Computed values

[DFT-HSE06] Al2MgO4 spinel (Fd-3m), Rh incorporated on the Mg sublattice (RhMg): nearest-neighbor Rh-O distance (charge state +3) = 1.82 Å, distance of the Rh atom from the lattice site, charge +3 = 0.01 Å, nearest-neighbor Rh-O distance (charge state +2) = 1.88 Å, distance of the Rh atom from the lattice site, charge +2 = 0.05 Å, nearest-neighbor Rh-O distance (charge state +1) = 1.91 Å, distance of the Rh atom from the lattice site, charge +1 = 0.18 Å